First-principles data

r2SCAN+D4 run on Co₃Te₄I₂ (P3̄m1, #164) finished: energy of formation = -0.1 eV per atom
r2SCAN+rVV10 run on Sn₂HfPb₃O₉ (P3̄, #147) finished: energy of formation = -2.0 eV per atom
r2SCAN+rVV10 run on NaZn2(HPO4)(PO4) (P-1) finished: energy of formation = -2.1 eV per atom
BEEF-vdW run on GaHg₂Ag₂AsSe₆ (Cm, #8) finished: energy of formation = -0.2 eV per atom